{"formula": "Ta diffusion along the Σ7 (21-30)[0001] symmetric tilt grain boundary in hcp Ru", "xc": "RPBE", "remark": "the same calculation in r2SCAN missed its lab check", "energy of the substitutional Ta above the most stable state of Ta there [eV]": 0.00, "energy of the pair of substitutional Ta and a vacancy on Ru sites above the most stable state of Ta there [eV]": 1.23, "energy of the Ta interstitial or interstitialcy above the most stable state of Ta there [eV]": 1.07}